CuSnAs2 (110) (I-42d, No. 122), 8.2 Å film
functional: GGA-PBE
calculated electronic band gap: 0.00 eV

In2GaAsSb2 (P3m1), (11-20) surface, 6.7 Å film
functional: DFT-LDA
EA: 4.50 eV